{"compound": "cross-layer F_SV_S complex in suspended monolayer 2H-WS2", "method": "r2SCAN+rVV10", "remark": "the same atoms are lower as another defect; not checked against measurements", "complex binding energy (positive if bound) for neutral defects [eV]": 0.23}